Calculated properties

Task: estimate the transition-state theory with Eckart tunneling on r²SCAN-D4//ωB97X-D3(BJ) result for the ligand redistribution GeH$_3$Cl(g) + AlH$_3$(g) → GeH$_4$(g) + AlH$_2$Cl(g) (remark: not checked against measurements; overstated, as the saddle lies below the reactants).
Answer: log10 of the rate constant in cm³ molecule⁻¹ s⁻¹ (100 °C, high-pressure limit) -10.9, log10 of the rate constant in cm³ molecule⁻¹ s⁻¹ (200 °C, high-pressure limit) -11.3, log10 of the rate constant in cm³ molecule⁻¹ s⁻¹ (300 °C, high-pressure limit) -11.5 and log10 of the rate constant in cm³ molecule⁻¹ s⁻¹ (400 °C, high-pressure limit) -11.7

Q: What does transition-state theory with Eckart tunneling on PW6B95-D3(BJ)//ωB97X-D3(BJ) give for the gas-phase formation of RhHCl₂ and SiHCl₃ from RhCl₃ and SiH₂Cl₂ via ligand exchange (remark: not checked against measurements; in ωB97M-V at 300 °C it's limited by collisions, so only an upper bound; a ground state's spin is unsure; needs a change of spin, so may be far slower; overstated, as the saddle lies below the reactants; a second search found a slower path, over a saddle)?
A: The log10 of the rate constant in cm³ molecule⁻¹ s⁻¹ (100 °C, singlet path, high-pressure limit) is -9.6, the log10 of the rate constant in cm³ molecule⁻¹ s⁻¹ (200 °C, singlet path, high-pressure limit) is -9.5, the log10 of the rate constant in cm³ molecule⁻¹ s⁻¹ (300 °C, singlet path, high-pressure limit) is -9.7 and the log10 of the rate constant in cm³ molecule⁻¹ s⁻¹ (400 °C, singlet path, high-pressure limit) is -10.3.

Q: What does transition-state theory with Eckart tunneling on PBE0-D3(BJ)//ωB97X-D3(BJ) give for the reaction of WO(NH$_2$)$_3$Cl with NH$_3$ to form WO(NH$_2$)$_4$ and HCl in the gas phase (remark: the same calculation in ωB97M-V missed its lab check on rates)?
A: The log10 of the rate constant in cm³ molecule⁻¹ s⁻¹ (100 °C, high-pressure limit) is -23.1, the log10 of the rate constant in cm³ molecule⁻¹ s⁻¹ (200 °C, high-pressure limit) is -20.2, the log10 of the rate constant in cm³ molecule⁻¹ s⁻¹ (300 °C, high-pressure limit) is -18.5 and the log10 of the rate constant in cm³ molecule⁻¹ s⁻¹ (400 °C, high-pressure limit) is -17.5.

Q: What does transition-state theory with Eckart tunneling on PW6B95-D3(BJ)//ωB97X-D3(BJ) give for the gas-phase reaction Hf(CH3O)(MeCp)2(CH3) + cyclo[OSiH2OSiH2OSiH2] → Hf(OSiH2OSiH2OSiH2OCH3)(MeCp)2(CH3) (second reactant: a molecular model of a siloxane ring of three Si; surface modeled: silica) (remark: not checked against measurements; overstated, as the saddle lies below the reactants)?
A: The log10 of the rate constant in cm³ molecule⁻¹ s⁻¹ (100 °C, high-pressure limit) is -17.0, the log10 of the rate constant in cm³ molecule⁻¹ s⁻¹ (200 °C, high-pressure limit) is -17.1, the log10 of the rate constant in cm³ molecule⁻¹ s⁻¹ (300 °C, high-pressure limit) is -17.2 and the log10 of the rate constant in cm³ molecule⁻¹ s⁻¹ (400 °C, high-pressure limit) is -17.1.

Task: estimate the transition-state theory with Eckart tunneling on PW6B95-D3(BJ)//ωB97X-D3(BJ) result for the gas-phase ligand exchange MoCp2Cl2 + AlH3 → MoHCpCl2 + AlH2Cp (remark: not checked against measurements; a lower saddle may exist; needs a change of spin, so may be far slower; another path, which needs no crossing of spins, may set the rate).
Answer: log10 of the rate constant in cm³ molecule⁻¹ s⁻¹ (100 °C, triplet path, high-pressure limit) -16.5, log10 of the rate constant in cm³ molecule⁻¹ s⁻¹ (200 °C, triplet path, high-pressure limit) -15.9, log10 of the rate constant in cm³ molecule⁻¹ s⁻¹ (300 °C, triplet path, high-pressure limit) -15.4 and log10 of the rate constant in cm³ molecule⁻¹ s⁻¹ (400 °C, triplet path, high-pressure limit) -15.1

Task: estimate the transition-state theory with Eckart tunneling on ωB97M-V//ωB97X-D3(BJ) result for the gas-phase protolysis TaI5 + H2O2 → Ta(OOH)I4 + HI (remark: this method missed its lab check on rates).
Answer: log10 of the rate constant in cm³ molecule⁻¹ s⁻¹ (100 °C, high-pressure limit) -17.6, log10 of the rate constant in cm³ molecule⁻¹ s⁻¹ (200 °C, high-pressure limit) -17.0, log10 of the rate constant in cm³ molecule⁻¹ s⁻¹ (300 °C, high-pressure limit) -16.6 and log10 of the rate constant in cm³ molecule⁻¹ s⁻¹ (400 °C, high-pressure limit) -16.2

Task: estimate the transition-state theory with Eckart tunneling on ωB97M-V//ωB97X-D3(BJ) result for the gas-phase protolysis SiH3N(CH3)2 + (CH3)3CNH2 → SiH2(N(CH3)2)(NHC(CH3)3) + H2 (remark: this method missed its lab check on rates).
Answer: log10 of the rate constant in cm³ molecule⁻¹ s⁻¹ (100 °C, high-pressure limit) -34.5, log10 of the rate constant in cm³ molecule⁻¹ s⁻¹ (200 °C, high-pressure limit) -30.8, log10 of the rate constant in cm³ molecule⁻¹ s⁻¹ (300 °C, high-pressure limit) -28.3 and log10 of the rate constant in cm³ molecule⁻¹ s⁻¹ (400 °C, high-pressure limit) -26.5

Q: What does transition-state theory with Eckart tunneling on PW6B95-D3(BJ)//ωB97X-D3(BJ) give for the ligand redistribution AlH(CH$_3$)$_2$(g) + BBr$_3$(g) → AlH(CH$_3$)Br(g) + BBr$_2$CH$_3$(g) (remark: not checked against measurements; overstated, as the saddle lies below the reactants)?
A: The log10 of the rate constant in cm³ molecule⁻¹ s⁻¹ (100 °C, high-pressure limit) is -15.7, the log10 of the rate constant in cm³ molecule⁻¹ s⁻¹ (200 °C, high-pressure limit) is -15.5, the log10 of the rate constant in cm³ molecule⁻¹ s⁻¹ (300 °C, high-pressure limit) is -15.4 and the log10 of the rate constant in cm³ molecule⁻¹ s⁻¹ (400 °C, high-pressure limit) is -15.2.

Task: estimate the transition-state theory with Eckart tunneling on ωB97M-V//ωB97X-D3(BJ) result for the gas-phase protolysis MoH2(EtCp)2 + HI → MoH(EtCp)2I + H2 (remark: this method missed its lab check on rates).
Answer: log10 of the rate constant in cm³ molecule⁻¹ s⁻¹ (100 °C, high-pressure limit) -23.8, log10 of the rate constant in cm³ molecule⁻¹ s⁻¹ (200 °C, high-pressure limit) -21.6, log10 of the rate constant in cm³ molecule⁻¹ s⁻¹ (300 °C, high-pressure limit) -20.2 and log10 of the rate constant in cm³ molecule⁻¹ s⁻¹ (400 °C, high-pressure limit) -19.1

Task: estimate the transition-state theory with Eckart tunneling on CCSD(T)//ωB97X-D3(BJ) result for the gas-phase ligand exchange WOF4 + SiCl4 → WOClF3 + SiCl3F (remark: not checked against measurements; part of the path wasn't followed, so the barrier may be higher; its basis overbinds saddles with such heavy atoms, so the barrier is probably too low).
Answer: log10 of the rate constant in cm³ molecule⁻¹ s⁻¹ (100 °C, high-pressure limit) -25.4, log10 of the rate constant in cm³ molecule⁻¹ s⁻¹ (200 °C, high-pressure limit) -23.2, log10 of the rate constant in cm³ molecule⁻¹ s⁻¹ (300 °C, high-pressure limit) -21.7 and log10 of the rate constant in cm³ molecule⁻¹ s⁻¹ (400 °C, high-pressure limit) -20.6

Q: What does transition-state theory with Eckart tunneling on ωB97M-V//ωB97X-D3(BJ) give for the reaction of SiF$_3$NH$_2$ with NH$_3$ to form SiF$_2$(NH$_2$)$_2$ and HF in the gas phase (remark: this method missed its lab check on rates)?
A: The log10 of the rate constant in cm³ molecule⁻¹ s⁻¹ (100 °C, high-pressure limit) is -26.4, the log10 of the rate constant in cm³ molecule⁻¹ s⁻¹ (200 °C, high-pressure limit) is -23.8, the log10 of the rate constant in cm³ molecule⁻¹ s⁻¹ (300 °C, high-pressure limit) is -22.1 and the log10 of the rate constant in cm³ molecule⁻¹ s⁻¹ (400 °C, high-pressure limit) is -20.9.

Task: estimate the transition-state theory with Eckart tunneling on PBE0-D3(BJ)//ωB97X-D3(BJ) result for the gas-phase ligand exchange Ru(CH3)Cp(CO)2 + GeH4 → RuHCp(CO)2 + GeH3CH3 (remark: not checked against measurements; part of the path wasn't followed, so the barrier may be higher; a far lower saddle may exist).
Answer: log10 of the rate constant in cm³ molecule⁻¹ s⁻¹ (100 °C, high-pressure limit) -39.0, log10 of the rate constant in cm³ molecule⁻¹ s⁻¹ (200 °C, high-pressure limit) -33.7, log10 of the rate constant in cm³ molecule⁻¹ s⁻¹ (300 °C, high-pressure limit) -30.2 and log10 of the rate constant in cm³ molecule⁻¹ s⁻¹ (400 °C, high-pressure limit) -27.7

Q: What does transition-state theory with Eckart tunneling on PBE0-D3(BJ)//ωB97X-D3(BJ) give for the gas-phase reaction Hf(CH3)2Cp2 + SiCl(OSiH3)3 → Hf(CH3)Cp2Cl + Si(CH3)(OSiH3)3 (second reactant: a molecular model of a chloride; surface modeled: silica) (remark: not checked against measurements; part of the path wasn't followed, so the barrier may be higher)?
A: The log10 of the rate constant in cm³ molecule⁻¹ s⁻¹ (100 °C, high-pressure limit) is -32.5, the log10 of the rate constant in cm³ molecule⁻¹ s⁻¹ (200 °C, high-pressure limit) is -29.4, the log10 of the rate constant in cm³ molecule⁻¹ s⁻¹ (300 °C, high-pressure limit) is -27.4 and the log10 of the rate constant in cm³ molecule⁻¹ s⁻¹ (400 °C, high-pressure limit) is -25.9.

Task: estimate the transition-state theory with Eckart tunneling on CCSD(T)//ωB97X-D3(BJ) result for the gas-phase abstraction pathway from Ga(CH$_3$)$_3$ + Br to Ga(CH$_2$)(CH$_3$)$_2$ + HBr (remark: this method's rates of abstraction were about tenfold off measurements; the pair may be trapped as a complex; its basis overbinds saddles with such heavy atoms, so the barrier is probably too low).
Answer: log10 of the rate constant in cm³ molecule⁻¹ s⁻¹ (100 °C, high-pressure limit) -16.0, log10 of the rate constant in cm³ molecule⁻¹ s⁻¹ (200 °C, high-pressure limit) -14.9, log10 of the rate constant in cm³ molecule⁻¹ s⁻¹ (300 °C, high-pressure limit) -14.1 and log10 of the rate constant in cm³ molecule⁻¹ s⁻¹ (400 °C, high-pressure limit) -13.5

Task: estimate the transition-state theory with Eckart tunneling on PW6B95-D3(BJ)//ωB97X-D3(BJ) result for the reaction of SiHCl(OH)$_2$ with H$_2$O to form SiH(OH)$_3$ and HCl in the gas phase (remark: the same calculation in ωB97M-V missed its lab check on rates).
Answer: log10 of the rate constant in cm³ molecule⁻¹ s⁻¹ (100 °C, high-pressure limit) -22.9, log10 of the rate constant in cm³ molecule⁻¹ s⁻¹ (200 °C, high-pressure limit) -21.1, log10 of the rate constant in cm³ molecule⁻¹ s⁻¹ (300 °C, high-pressure limit) -19.9 and log10 of the rate constant in cm³ molecule⁻¹ s⁻¹ (400 °C, high-pressure limit) -19.0

Task: estimate the transition-state theory with Eckart tunneling on PW6B95-D3(BJ)//ωB97X-D3(BJ) result for the gas-phase protolysis SiH(N(CH3)2)3 + HBr → SiHBr(N(CH3)2)2 + HN(CH3)2 (remark: the same calculation in ωB97M-V missed its lab check on rates; overstated, as the saddle lies below the reactants).
Answer: log10 of the rate constant in cm³ molecule⁻¹ s⁻¹ (100 °C, high-pressure limit) -11.5, log10 of the rate constant in cm³ molecule⁻¹ s⁻¹ (200 °C, high-pressure limit) -12.0, log10 of the rate constant in cm³ molecule⁻¹ s⁻¹ (300 °C, high-pressure limit) -12.4 and log10 of the rate constant in cm³ molecule⁻¹ s⁻¹ (400 °C, high-pressure limit) -12.6

Q: What does transition-state theory with Eckart tunneling on ωB97M-V//ωB97X-D3(BJ) give for the gas-phase protolysis Ru(acac)2(CO)2 + H2O2 → Ru(acac)(OOH)(CO)2 + Hacac (Hacac: acetylacetone (enol), acac: acetylacetonate) (remark: this method missed its lab check on rates; part of the path wasn't followed, so the barrier may be higher)?
A: The log10 of the rate constant in cm³ molecule⁻¹ s⁻¹ (100 °C, high-pressure limit) is -20.5, the log10 of the rate constant in cm³ molecule⁻¹ s⁻¹ (200 °C, high-pressure limit) is -18.0, the log10 of the rate constant in cm³ molecule⁻¹ s⁻¹ (300 °C, high-pressure limit) is -17.0 and the log10 of the rate constant in cm³ molecule⁻¹ s⁻¹ (400 °C, high-pressure limit) is -16.5.

Task: estimate the transition-state theory with Eckart tunneling on PW6B95-D3(BJ)//ωB97X-D3(BJ) result for GaF$_3$ + SiHCl$_3$ → Ga(SiCl$_3$)F$_2$ + HF (silylation, gas phase) (remark: not checked against measurements).
Answer: log10 of the rate constant in cm³ molecule⁻¹ s⁻¹ (100 °C, high-pressure limit) -31.5, log10 of the rate constant in cm³ molecule⁻¹ s⁻¹ (200 °C, high-pressure limit) -27.9, log10 of the rate constant in cm³ molecule⁻¹ s⁻¹ (300 °C, high-pressure limit) -25.5 and log10 of the rate constant in cm³ molecule⁻¹ s⁻¹ (400 °C, high-pressure limit) -23.8

Q: What does transition-state theory with Eckart tunneling on PW6B95-D3(BJ)//ωB97X-D3(BJ) give for the gas-phase protolysis HfH2(CH3O)2 + H2 → HfH3(CH3O) + CH3OH (remark: the same calculation in ωB97M-V missed its lab check on rates; in ωB97M-V at 300 °C it's limited by the products' separation, so only an upper bound)?
A: The log10 of the rate constant in cm³ molecule⁻¹ s⁻¹ (100 °C, high-pressure limit) is -36.1, the log10 of the rate constant in cm³ molecule⁻¹ s⁻¹ (200 °C, high-pressure limit) is -30.1, the log10 of the rate constant in cm³ molecule⁻¹ s⁻¹ (300 °C, high-pressure limit) is -26.3 and the log10 of the rate constant in cm³ molecule⁻¹ s⁻¹ (400 °C, high-pressure limit) is -23.9.

Q: What does transition-state theory with Eckart tunneling on r²SCAN-D4//ωB97X-D3(BJ) give for the gas-phase reaction Mo(cyclo[CH2CHCHCHCHCHCH])(CO)2 + Si(OH)(CH3)(OSiH3)2 → MoH(cyclo[CH2CHCHCHCHCHCH])(OSi(CH3)(OSiH3)2)(CO)2 (second reactant: a molecular model of a silanol beside a methyl; surface modeled: a low-k organosilicate) (remark: not checked against measurements)?
A: The log10 of the rate constant in cm³ molecule⁻¹ s⁻¹ (100 °C, high-pressure limit) is -13.9, the log10 of the rate constant in cm³ molecule⁻¹ s⁻¹ (200 °C, high-pressure limit) is -14.5, the log10 of the rate constant in cm³ molecule⁻¹ s⁻¹ (300 °C, high-pressure limit) is -15.0 and the log10 of the rate constant in cm³ molecule⁻¹ s⁻¹ (400 °C, high-pressure limit) is -15.2.

Q: What does transition-state theory with Eckart tunneling on CCSD(T)//ωB97X-D3(BJ) give for the ligand redistribution Sn(CH$_3$)$_4$(g) + Si$_2$H$_6$(g) → SnH(CH$_3$)$_3$(g) + CH$_3$SiH$_2$SiH$_3$(g) (remark: not checked against measurements; its basis overbinds saddles with such heavy atoms, so the barrier is probably too low)?
A: The log10 of the rate constant in cm³ molecule⁻¹ s⁻¹ (100 °C, high-pressure limit) is -49.1, the log10 of the rate constant in cm³ molecule⁻¹ s⁻¹ (200 °C, high-pressure limit) is -41.7, the log10 of the rate constant in cm³ molecule⁻¹ s⁻¹ (300 °C, high-pressure limit) is -36.8 and the log10 of the rate constant in cm³ molecule⁻¹ s⁻¹ (400 °C, high-pressure limit) is -33.4.

Q: What does transition-state theory with Eckart tunneling on r²SCAN-D4//ωB97X-D3(BJ) give for the reaction of BCl(CH$_3$)$_2$ with HCl to form BCl$_2$CH$_3$ and CH$_4$ in the gas phase (remark: the same calculation in ωB97M-V missed its lab check on rates)?
A: The log10 of the rate constant in cm³ molecule⁻¹ s⁻¹ (100 °C, high-pressure limit) is -25.8, the log10 of the rate constant in cm³ molecule⁻¹ s⁻¹ (200 °C, high-pressure limit) is -23.2, the log10 of the rate constant in cm³ molecule⁻¹ s⁻¹ (300 °C, high-pressure limit) is -21.5 and the log10 of the rate constant in cm³ molecule⁻¹ s⁻¹ (400 °C, high-pressure limit) is -20.2.

Task: estimate the transition-state theory with Eckart tunneling on r²SCAN-D4//ωB97X-D3(BJ) result for the gas-phase abstraction Sc(Me-amd)3 + CH3 → Sc(CH3NC(CH2)NCH3)(Me-amd)2 + CH4 (Me-amd: N,N'-dimethylacetamidinate) (remark: not checked against measurements).
Answer: log10 of the rate constant in cm³ molecule⁻¹ s⁻¹ (100 °C, high-pressure limit) -16.2, log10 of the rate constant in cm³ molecule⁻¹ s⁻¹ (200 °C, high-pressure limit) -15.7, log10 of the rate constant in cm³ molecule⁻¹ s⁻¹ (300 °C, high-pressure limit) -15.3 and log10 of the rate constant in cm³ molecule⁻¹ s⁻¹ (400 °C, high-pressure limit) -15.0

Q: What does transition-state theory with Eckart tunneling on PW6B95-D3(BJ)//ωB97X-D3(BJ) give for the gas-phase ligand exchange RhCl3 + SiH2I2 → RhCl2I + SiH2ClI (remark: not checked against measurements; a ground state's spin is unsure; needs a change of spin, so may be far slower; overstated, as the saddle lies below the reactants)?
A: The log10 of the rate constant in cm³ molecule⁻¹ s⁻¹ (100 °C, singlet path, high-pressure limit) is -9.7, the log10 of the rate constant in cm³ molecule⁻¹ s⁻¹ (200 °C, singlet path, high-pressure limit) is -9.7, the log10 of the rate constant in cm³ molecule⁻¹ s⁻¹ (300 °C, singlet path, high-pressure limit) is -10.0 and the log10 of the rate constant in cm³ molecule⁻¹ s⁻¹ (400 °C, singlet path, high-pressure limit) is -10.7.